DFT results

With r2SCAN shifted to the HSE06 gap, we obtain for BeCrNaS3 (space group Cmcm) a refractive index at 589 nm for light polarized along a of 2.84, an index of refraction along b at a wavelength of 589 nm of 2.47 and a refractive index n in the crystallographic c direction at λ = 589 nm of 3.02.
With r2SCAN, we obtain for CuSSmTe (space group Pbca) a centroid of the occupied Te 5p PDOS (E_VBM = 0) of -3.08 eV, a S 3p electron count per atom (filled states) of 4.8 and a centroid of the occupied S 3p PDOS (E_VBM = 0) of -3.89 eV.
Calculations on CsI3Ti (space group C2/c) with r2SCAN+U+rVV10 yield an average electron effective mass of 5.70 mₑ.
With r2SCAN, we obtain for CaMg2Ti2O7 (space group Cmc21) a shear elastic modulus of 93.9 GPa, a modulus of elasticity of 238 GPa, a Poisson ratio (ν) of 0.27, a ρ of 3.86 g cm⁻³, a bulk modulus of 170 GPa and a universal elastic anisotropy index of 0.11.
With r2SCAN, we obtain for Al2Li5Zn2 (space group P-3m1) a ΔE_f of -0.21 eV atom⁻¹.
With r2SCAN, we obtain for AgPdScY (space group F-43m) an average partial charge on yttrium by Bader partitioning of 1.65 e, an average partial charge on scandium by Bader partitioning of 1.53 e, an average partial charge on palladium by Bader partitioning of -1.81 e and an average partial charge on silver by Bader partitioning of -1.38 e.
Calculations on P2SeZr (space group Pm) with r2SCAN+rVV10 yield an average Bader volume of Zr of 13.6 Å³, an average Bader volume of P of 20.2 Å³ and an average Bader volume of Se of 29.6 Å³.
With r2SCAN shifted to the HSE06 gap, we obtain for O6ScWY (space group P-31c) a threshold energy for direct absorption of 1 per micrometer of 4.88 eV, a theoretical absorption onset relative to the band gap of 0.04 eV, a threshold energy for direct absorption of 10 per micrometer of 4.94 eV, a direct-transition absorption coefficient α(589 nm) of 0.00 per μm and an ideal PCE at 0.5 μm absorber thickness (direct transitions only) of 0.0 %.
With r2SCAN, we obtain for Nb3WMn8 (space group P3m1) a shear elastic modulus of 105 GPa, a modulus of elasticity of 244 GPa, a Poisson ratio (ν) of 0.16, a ρ of 8.69 g cm⁻³, a bulk modulus of 120 GPa and a universal elastic anisotropy index of 0.03.
With r2SCAN+rVV10, we obtain for Ba2(CN2)ICl (space group Cm) a shortest C–N bond length of 1.23 Å, a shortest Ba–N bond length of 2.71 Å, a shortest Ba–Cl bond length of 3.10 Å and a shortest Ba–I bond length of 3.46 Å.
With r2SCAN, we obtain for NbSV2 (space group Cmcm) an absorption cross section per unit volume of a small sphere in water from 400 to 700 nm of 11 μm²/μm³ and an absorption cross section per unit volume of a small sphere in water from 700 to 1350 nm of 4.1 μm²/μm³.
With r2SCAN+U, we obtain for BiCo4O8 (space group C2/m) a K_0 of 130 GPa.